DFT results

| Compound | Symmetry | System | Functional | Remark | Result |
|---|---|---|---|---|---|
| monoclinic Co₃Se₄ | - | - | hybrid DFT (HSE06) | - | largest spin moment on one atom 1.150 μB |
| Sr2HfZrO6 | P4/mmm | at 20 GPa | WC | - | mean electron mass 0.43 m_e |
| TiWO5 | Amm2 | -1.2% biaxial strain in the (001) plane | DFT (PBEsol) | - | density of states within about 0.2 eV of the Fermi level 0.087 states/eV per atom; energy relative to the unstrained cell 6.712 meV/atom; mean in-plane stress, positive in tension -6.620 GPa |
| tin tungsten oxide SnWO₅ | Pm | +1.5% (010) biaxial strain | PBE0@PBE | - | calculated band gap 3.3 eV |
| Nb1 O6 Sb1 Sr2 | P4/mmm | - | DFT (PBEsol) | - | density of states within about 0.2 eV of the Fermi level 0.154 states/eV per atom |
| iron oxide Fe₂O₃ | R-3c | +1.5% (10-10) biaxial strain | MACE-MPA-0 (machine-learned potential) | - | energy relative to the unstrained cell 4.058 meV/atom; mean in-plane stress, positive in tension 4.051 GPa |
| C1 O4 Ti1 | F-43m | - | AM05 | - | lowest optical phonon at the zone centre (negative if imaginary) -78.72 cm⁻¹ |
| Ge1 Si4 Sn1 | P3m1 | - | DFT (r2SCAN) | - | volume 23 Å³/atom |
| tin germanide SnGe | F-43m | - | PET-OMAD-S (machine-learned potential) | - | volume 29 Å³/atom |
| PbSn | R-3m | - | DFT (PBEsol) | - | density of states within about 0.2 eV of the Fermi level 0.518 states/eV per atom; mean Fermi velocity 13.36 10⁵ m/s; energy relative to the P2/c structure -37.60 meV/atom |
| P-Ti₃AlC | - | - | PET-OMat-S (machine-learned potential) | - | lowest optical phonon at the zone centre (negative if imaginary) 225.9 cm⁻¹ |
| TiMoCN | P3m1 | - | DFT (PBEsol) | without LO-TO splitting | top optical phonon 656 cm-1 |